Computed values

Task: estimate the optB88-vdW//rev-vdW-DF2 result for the reaction Al(C2H5)(dmap)* → Al(C2H5)* + dmap* on Al/Cu-terminated η2-CuAl(001) (axes b < c < a) (dmap: 1-dimethylamino-2-propoxide) (remark: this method puts whole depositions too far uphill).
Answer: surface reaction energy ΔE, each adsorbate in its own cell 0.32 eV

Task: estimate the r2SCAN+rVV10//rev-vdW-DF2 result for the elementary step CH3C(CH2)CH3* → CH3C(CH2)CH2* + H* at the Al/Ru-terminated (110) surface of RuAl (remark: not checked against measurements; the slab's lower magnetic state isn't used).
Answer: surface reaction energy ΔE, each adsorbate in its own cell -0.61 eV

Task: estimate the RPBE//rev-vdW-DF2 result for the reaction CH3N* → CH2N* + H* on Al-terminated D023-ZrAl3(110) (remark: not checked against measurements).
Answer: surface reaction energy ΔE, each adsorbate in its own cell 0.33 eV

Task: estimate the rev-vdW-DF2 result for HfNBr3* → HfBr3* + N* on the Hf/N-terminated HfN(100) surface (remark: this method puts whole depositions too far uphill).
Answer: surface reaction energy ΔE, each adsorbate in its own cell 2.88 eV